Calculated properties

Compound  System  Theory  Remark  Result
interstitial H2O (molecular or as 2 OH) in a-In-Ga-Zn-O with In:Ga:Zn = 3:1:1  at a site beside a void where it rests at charge 0 as two hydroxyls, with O bonded to In at 2.15 Å, In at 2.19 Å, In at 2.23 Å, and O bonded to Ga at 2.14 Å, In at 2.25 Å, In at 2.32 Å, Fermi level at the conduction band minimum, against water vapour  hybrid DFT (HSE06)  a learned potential made the glass; not checked against measurements, and a related check on crystals missed; without dispersion; one site in one model  E$_{f}$ (q = 0) -1.07 eV
decomposition of chemisorbed or physisorbed CH$_{3}$I to surface-bound CH$_{3}$ and I on Co/Si-terminated CoSi(100)  -  optB88-vdW//rev-vdW-DF2  not checked against measurements  ΔE of reaction with adsorbates at infinite separation -1.02 eV
BH$_{2}$OH* dissociation to BHOH* + H* at the (111) surface of molybdenum  -  RPBE//rev-vdW-DF2  -  energy barrier for the surface reaction from the adsorbed initial state 0.10 eV; transition-state energy relative to the gas-phase reactant -1.05 eV
unrelaxed (coherent) Si$_{0.5}$Ge$_{0.5}$(001)-(2×1) layer with the in-plane lattice of Si, −2.0% strain, H-terminated surface  reaction H* + H* → H2(g) (recombinative desorption) at neighbouring atoms of two dimers in one row (Si-H and Ge-H), surface cell area 2.36 nm²  r2SCAN+rVV10  this method missed its lab check on barriers; one random arrangement of the alloy  activation energy E$_{a}$ 2.03 eV; reverse barrier from the adsorbed products 0.02 eV; overall activation energy, largest rise from any state to a later one, with desorption included 2.07 eV
reaction AlH(Cp)* → Al(Cp)* + H* on Al-terminated Al3Ta(110)  -  rev-vdW-DF2  this method missed its lab check; the saddle is mainly another motion than the bond's breaking; the top lies below the separated reactants or products  energy barrier for the surface reaction from the adsorbed initial state 0.47 eV
single O adsorbate per surface cell on the (010) surface of MnP-type RhSi  surface area per cell: 142 Å²  PBEsol + Boltzmann transport  the same calculation in r2SCAN missed its lab check on pure metals  diffusivity of surface scattering, 1 - p (0 if perfectly specular) 0.851; surface-scattering contribution to the resistivity–thickness product per surface, thick-film limit, averaged over current directions 163.10 μΩ cm nm; thickness-normalized surface resistivity contribution, Δρ·t per surface, thick film, [100] current direction 280.25 μΩ cm nm; thickness-normalized surface resistivity contribution, Δρ·t per surface, thick film, [001] current direction 46.02 μΩ cm nm; σ$_{diff}$ per defect 16.6 Å²; surface-defect resistivity increase times thickness, referred to the clean surface, per 1 nm⁻² of defects 31.84 μΩ cm nm
rearranged model of amorphous Al$_{2}$O$_{3}$ with OH termination in which fluorine replaces 3.6 OH groups per square nanometer  reaction OH(surface) + 1/2 F2(g) → F(surface) + 1/2 O2(g) + 1/2 H2(g), surface unit cell of 1.11 nm²  RPBE//r2SCAN+rVV10  not checked against measurements; a rebuilt layer, which a real surface needn't reach; one patch of a glass that a learned potential made  coverage-averaged reaction energy, 0 → this coverage -0.78 eV
one Ir adatom on Ir(111) with substitutional Mn at x = 0.25 in the first atomic layer  -  DFT (PBEsol)  the added element's arrangement is assumed  distance to the closest Ir atom at the transition state for the easiest surface hop 2.39 Å; adatom z coordinate at the saddle point of the easiest hop, with the clean surface's topmost atom at z = 0 1.84 Å; atoms-in-molecules (AIM) charge at the saddle point of the minimum-barrier hop -0.19 e; abs(μ$_{spin}$) on the adatom (Hirshfeld, easiest-hop saddle) 0.46 μB
Si(NHSiH$_{3}$)$_{2}$(NH$_{2}$)-NHSiH$_{3}$ + H2O reaction in aqueous solution (Si–N cleavage, silicon nitride cluster model)  in neat water with 3 additional explicit waters, associative route  ωB97M-V/SMD//B3LYP-D4  this method missed its lab check; ωB97M-V's Si-N barriers are far below those from measured etch rates  gas-phase electronic contribution to the activation free energy at 25 °C 34.6 kJ/mol; ΔΔG‡_solv (continuum model, 25 °C) -6.4 kJ/mol; zero-point energy contribution to the Gibbs free energy of activation at 25 °C 9.5 kJ/mol; ΔH‡_thermal (25 °C, excl. ZPE) -2.9 kJ/mol; entropic contribution (−TΔS‡) to the Gibbs free energy of activation at 25 °C 51.1 kJ/mol
polar o-ZrO$_{2}$ with 6.25% of the cations replaced by Be and 3.12% of the O sites left vacant as compensation  zero external stress, one Zr$_{30}$Be$_{2}$O$_{62}$ SQS supercell, one domain, index 1 for the long axis and 3 for the polar axis, pointing along P relative to fluorite  DFT-LDA  not checked against measurements  elastic constant C$_{44}$ 70 GPa; elastic constant C$_{55}$ 76 GPa; elastic constant C$_{66}$ 106 GPa
gaseous SiCl(NHtBu)  name: (tert-butylamido)chlorosilicon  ωB97M-V//ωB97X-D3(BJ)  not checked against measurements  AEA 0.10 eV
the gas-phase dissociative ionization e⁻ + TiCl3(StBu) → TiCl2(StBu) + Cl⁺ + 2 e⁻  -  ωB97M-V//ωB97X-D3(BJ)  not checked against measurements  thermochemical onset at 0 K 16.70 eV